Calculated properties

According to r2SCAN+rVV10, acetic acid adsorbed on Ge(111), with one Cl on each top Ge atom (coverage 0.80 per nm², intact) has a surface deformation energy of 0.00 eV, an adsorbate deformation energy of 0.00 eV, an interaction term of the adsorption energy, with adsorbate and surface in their deformed geometries of -0.25 eV and a non-local dispersion part of the adsorption energy of -0.15 eV. At the r2SCAN+rVV10 level, MeOH adsorbed on AlN(10-10), with one OH on each top Al and one H on each top N (coverage 1.08 per nm², intact) (remark: the surface is metastable, as it has a lower form) shows a surface deformation energy of 0.27 eV, an adsorbate deformation energy of 0.03 eV, an interaction term of the adsorption energy, with adsorbate and surface in their deformed geometries of -0.99 eV, a non-local dispersion part of the adsorption energy of -0.17 eV, a change in zero-point energy upon adsorption of 0.06 eV and a top harmonic vibrational wavenumber of the adsorbate of 3194 cm-1.